* H in the Cu (fcc) Σ27 (115)[1-10] symmetric tilt grain boundary, at interstitial sites, 1.0 atoms nm⁻² of solute: LAK + Landauer transport (remark: the same calculation in r2SCAN missed its lab check on pure metals' clean boundaries; may depend on the cell's size; may not be converged; the boundary changed form in its last relaxation) Δγ_GB (specific resistance change from the clean GB) 0.025 fΩ m², specific resistance 0.150 fΩ m², R̄ 14.4 %, G/A (Landauer) 0.9641 ×10¹⁵ S/m²
* h-BN [P63/mmc], Al on B's site, net spin 1 μB at charge -1 and 0 μB at charge -2: DD-r²SCAN (remark: one charge is never the lowest (negative U); such values missed their lab check) energy released on relaxing charge state -1 from the equilibrium geometry of charge state -2 to its own 1.17 eV, Huang-Rhys parameter for charge state -1, from the relaxed geometry of charge state -2 25, 1D effective phonon energy ħΩ, charge -1, -1/-2 CCD 44 meV, energy released on relaxing charge state -2 from the equilibrium geometry of charge state -1 to its own 1.10 eV, Huang-Rhys parameter for charge state -2, from the relaxed geometry of charge state -1 20, 1D effective phonon energy ħΩ, charge -2, -1/-2 CCD 49 meV
* 4H-SiC, C-site Sc, 4H host, Sc at a hexagonal C site (off-site relaxed, interstitial + vacancy-like), charge +3, 2 unpaired electrons, without free-carrier scattering, averaged over all directions: PBEsol (partly with r²SCAN force constants) + T-matrix and Boltzmann transport (remark: the same calculation in r2SCAN missed its lab check on dopants that give free carriers; the defect's scattering is probably a little low; leaves out scattering by the defect's spin or reorientation; rough, as it's largely extrapolated to long waves; from a small supercell, whose images affect the defect strongly) lattice thermal conductivity at 300 K for a defect concentration of 1 × 10²¹ cm⁻³ 49.6 W/(m·K)
* (0001) surface of β-Si3N4 bearing 6.0 NH2 and 6.0 NH per square nanometer, band of the N-H stretch of weakly hydrogen-bonded NH bonded to two Si (2 modes per cell) at the reacting site after the step N-H* + N-Hf(NH2)3* → (N)2Hf(NH2)2* + NH3 (earlier: HfCl4 binds at N-H and loses Cl as HCl, then NH3 replaces the grafted group's Cl with NH2, releasing HCl (three times)), computational cell 1.5 nm² in area: DFT-PBEsol (remark: not checked against measurements; the product may have lower forms; rough, from few k-points) I_IR per cell (in-plane, x + y) 760 km/mol
* dissociation of adsorbed Si3H8 into adsorbed SiH3SiH2SiH2 and H on the Cl-covered, Si-terminated Mo3Si(110) surface (8.9 Cl nm⁻²), slab area 1.35 × 10⁻¹⁴ cm² per cell: r²SCAN+rVV10//rev-vdW-DF2 (remark: the same calculation in rev-vdW-DF2 missed its lab check on clean surfaces' barriers; the surface itself rearranges; the layer rearranges into a higher form than its reference, and a lower one may exist; an adsorbed state may be short-lived; the barrier may be too high, as the path starts above the reactants' lowest state; the saddle has no imaginary mode on a rigid slab; the barrier may be too low, as DFT didn't follow the whole path) transition-state energy relative to the separately adsorbed products 1.39 eV
* CH3CH2OH* → CH3CHOH* + H* on acac-precovered Ru(0001) (2.5 acac/nm²), 1.59 nm² cell, acac: acetylacetonate: RPBE//rev-vdW-DF2 (remark: not checked against measurements) reaction energy at infinite separation of the adsorbed species 0.02 eV
* In_Al point defect close to the interface of amorphous Al2O3 on amorphous In3GaZn2O8, d = 1.1 Å from interface 2 into a-Al2O3, local coordination 4 × O: DFT (r2SCAN) (remark: one site in one model; shallow levels aren't counted) only stable charge state within the gap of amorphous In3GaZn2O8 0.00 e
* InGaZnO4 (amorphous, low density, 5.53 g/cm³), H atom (neighbours Zn at 1.58 Å (which has 2 O), Zn at 1.88 Å (4 O); nearest O at 2.47 and 2.62 Å) at an O vacancy with one H 2.3 Å away (charge 0; as H on metal; the missing O was bonded to 1 Ga and 2 Zn; the metals nearest to the vacant site are Ga at 1.6 Å, Zn at 2.0 Å, Zn at 2.7 Å, Ga at 3.0 Å and Ga at 3.7 Å): DFT (r2SCAN) (remark: a learned potential made the glass; the structure isn't a minimum in HSE06; it may ionize in a larger cell; this form is never the stable one in HSE06) s-orbital spin population in the atom's PAW sphere 0.056 electrons
* amorphous InGaZnO_x (In/Ga/Zn molar ratio 3/1/1), O atom (bonded to 2 In, 1 Ga and 1 Zn; 3.55 Å from the defect) at interstitial H (charge -1; as a hydroxyl; nearest metals In at 2.6 Å, Zn at 2.8 Å, In at 2.8 Å, In at 2.9 Å and In at 3.0 Å): DFT (r2SCAN) (remark: not checked against measurements; a learned potential made the glass; it may ionize in a larger cell; metals trap two of the electrons, and in HSE06 such forms are almost never as stable as charge +1; includes a lasting rearrangement of the glass; without the cell's charged background, about 0.2 eV higher per unit of positive charge; with the core hole its sign may differ) initial-state ΔBE(O 1s) vs. the O mean in the defect-free film 0.41 eV, initial-state O 1s core-level binding energy shift relative to the same atom in the defect-free structure -0.16 eV
* Pd2Si [P-62m], Zn on Pd's site, the lowest of the inequivalent sites: optB86b-vdW on r²SCAN geometries (remark: not checked against measurements) dissolution energy of Zn with elemental bulk Zn and Pd as reference states 0.77 eV
* Zr [P63/mmc], substitutional Ir atom: DFT (r2SCAN) local magnetic moment on Ir 0 μ_B, trace of the relaxation volume tensor -10.9 Å3, shortest iridium-zirconium distance 2.66 angstrom
* m-HfO2, Mg-S pair (Mg_{Hf}–S_{O}), charge +1, spin 1/2, on the O site with 3 Hf at a mean 2.08 Å, about C1 symmetry, nucleus: Hf with 7 O at 2.02 to 2.25 Å and 1 S at 3.15 Å, 3.15 Å from the atom with the most spin: r²SCAN on HSE06 geometries (remark: this charge is never the stable one; the isotropic part lacks core polarization) isotropic hyperfine coupling constant of ¹⁷⁷Hf 13.5 MHz, ¹⁷⁷Hf dipolar HFC A_dip (A∥ = A_iso + 2A_dip) 1.36 MHz
* amorphous In-Zn oxide (In:Zn = 5:1), O atom (of a hydroxyl; neighbours Zn at 2.09 Å (which has 4 O), In at 2.19 Å (5 O), In at 2.28 Å (5 O); H at 1.016 Å; 1.02 Å from the defect) at interstitial H (charge -1; as a hydroxyl; nearest metals Zn at 2.5 Å, In at 2.7 Å, In at 2.9 Å, In at 2.9 Å and In at 3.1 Å): r²SCAN ΔSCF (remark: a learned potential made the glass; it may ionize in a larger cell; metals trap two of the electrons, and in HSE06 such forms are almost never as stable as charge +1; includes a lasting rearrangement of the glass; without the cell's charged background, about 0.2 eV higher per unit of positive charge) E_B(O 1s) − ⟨E_B(O 1s, defect-free film)⟩ 1.00 eV
* pristine anatase TiO2(101), surface Ti atom (bonded to 5 O, and to C of the adsorbate; 0.7 Å below the adsorbate-free surface's top heavy atom) beside intact adsorbed pyrrole, θ = 0.86 nm⁻²: r²SCAN ΔSCF on r²SCAN+rVV10 geometries (remark: its calibration, in a metal, may not carry over; less sure, as electrons probably drifted into a level that the hole pulls down; less sure for a transition metal in a compound) Ti 2p3/2 binding energy (referenced to the vacuum level of the adsorbate-free surface, calibrated to one measured line) 463.26 eV
* ordered AlSb0.75As0.25 [P-43m], Al-site Pb, ordered alloy: r²SCAN+rVV10 number of unpaired electrons per defect of charge +1 0.0, number of unpaired electrons per defect of charge 0 1, number of unpaired electrons per defect of charge -1 0.0, on-site magnetic moment of Pb in the 0 charge state, integrated over the PAW sphere 0.08 μ_B
* amorphous In-Ga-Zn oxide (In:Ga:Zn = 3:1:2), In atom (bonded to 6 O; 3.84 Å from the defect) at an O vacancy with one H 2.8 Å away (charge -1; as H on metal; the missing O was bonded to 2 In, 1 Ga and 1 Zn; the metals nearest to the vacant site are In at 1.5 Å, In at 2.1 Å, Zn at 2.2 Å, Ga at 2.2 Å and Ga at 3.4 Å): HSE06 on r²SCAN geometries (remark: such values missed their lab check, which had only other elements; a learned potential made the glass; metals trap two of the electrons, and in HSE06 such forms are almost never as stable as charge +1) ¹¹⁵In quadrupolar coupling constant C_Q 210 MHz
* amorphous SnO2, one He atom, at one cell's bottleneck, in a ring of 4 Sn and 4 O atoms, centred 1.56 Å from the nearest atom of the undisturbed glass, closest contacts He to O 1.96 Å and He to O 2.04 Å, at the transition state: r²SCAN+rVV10 (remark: a learned potential made the glass) highest harmonic vibrational wavenumber of the guest in the rigid glass 900 cm^-1, 2nd highest harmonic normal-mode frequency of the gas species with the glass network fixed 380 cm^-1
* OsAl [Pm-3m], freestanding (110) thin film (t = 1.06 nm), at 300 K, for charge transport in the [001] direction in a slab of 5 atomic planes: PBEsol + non-self-consistent spin-orbit coupling on rescaled r²SCAN geometries (remark: not checked against measurements) ballistic conductance per unit width at E − E_F = -0.2 eV 13.9 G₀/nm, ballistic conductance per unit width at E − E_F = -0.1 eV 13.8 G₀/nm, ballistic conductance per unit width at E − E_F = +0.1 eV 13.0 G₀/nm, ballistic conductance per unit width at E − E_F = +0.2 eV 11.9 G₀/nm
* Ge(100)-(2×1) surface with one OH and one H per dimer (all OH on the same side of the dimer row), etch step (*Ge)2(*GeH)Ge(OH) + H2O(g) + H2O(g) → (*Ge)(*GeH)Ge(OH)2 + *GeH + H2O(g) (H2O breaking the Ge-Ge back bond, with a second H2O as the proton's relay), at the Ge whose 2.45 Å bond ruptures, initially bound to O at 1.80 Å and to Ge at 2.44, 2.45 and 2.52 Å, lateral cell area 1.28 nm²: HSE06-D3(BJ)//r²SCAN+rVV10 with a ωB97M-V cluster correction (remark: r2SCAN+rVV10 missed its lab check on barriers) energy barrier from the adsorbed reactants to the transition state 2.23 eV, E(TS) − E(separated reactants) 0.92 eV, E(TS) − E(adsorbed products) 1.12 eV
* amorphous InGaZnO_x (In/Ga/Zn molar ratio 5/1/6), O atom (bonded to 1 In, 1 Ga and 2 Zn; 3.51 Å from the defect) at interstitial H (charge -1; as a hydroxyl; nearest metals Zn at 2.6 Å, In at 2.7 Å, Ga at 2.8 Å, In at 2.9 Å and In at 2.9 Å): DFT (r2SCAN) (remark: such values missed their lab check; a learned potential made the glass; it may ionize in a larger cell; metals trap two of the electrons, and in HSE06 such forms are almost never as stable as charge +1) electric quadrupole coupling constant C_Q of the O-17 nucleus -4.84 MHz, EFG asymmetry parameter η 0.88
* amorphous ternary oxide containing indium and zinc in a mole ratio of 2 to 1, O atom (bonded to 2 In and 2 Zn at 1.97 to 2.35 Å), defect-free quenched configuration #5: HSE06 on r²SCAN geometries (remark: such values missed their lab check; a learned potential made the glass) electric quadrupole coupling constant C_Q of the O-17 nucleus 4.44 MHz
* Ru(CO)4 on Al-terminated RuAl(100) with a preadsorbed CH3 density of 5.6 × 10¹⁴ cm⁻², slab area 1.07 × 10⁻¹⁴ cm² per cell: rev-vdW-DF2 (remark: the layer rearranges into a higher form than its reference, and a lower one may exist) maximum C–O bond distance in the adsorbate 1.31 angstrom
* Mo2C [Pbcn], uniaxial tension along [100] in the ζ-Fe2N-type cell (a < c < b), remaining stress components fully relaxed: DFT-PBEsol (remark: the same calculation in r2SCAN missed its lab check) tensile σ_ideal (first true-stress peak) 26.6 GPa
* aqueous [Ir(C3H4N2)(H2O)5]³⁺ ion, octahedral, singlet, ligand bound by 1 ring N, protonated at ring N; ligand, in any protonation state: pyrazole: ωB97M-V/SMD//B3LYP-D4 with no outer waters orbital energy of the HOMO -9.767 eV, lowest unoccupied molecular orbital (LUMO) energy (state may be diffuse) 0.202 eV, ΔG_solv (implicit solvent) -1866.8 kJ mol⁻¹, dipole moment relative to the centre of mass 11.08 D